{"formula": "first transition state in the aqueous cleavage of the Ge-Ge bond of Ge(GeH3)3-GeH3 (a cluster model of germanium) by water (helped by NH3)", "case": "3 further explicit waters, etchant at 1 mol/L, direct path with no adduct; at this point: Ge-O forms, Ge-Ge breaks and 2 H transfers", "xc": "ωB97M-V/SMD//B3LYP-D4", "Ge-Ge Wiberg bond order (bond to the leaving group)": 0.60, "intrinsic atomic orbital charge on the central Ge [e]": 0.22, "intrinsic atomic orbital charge on the leaving Ge [e]": -0.10, "Ge-O Wiberg bond order (forming bond)": 0.35}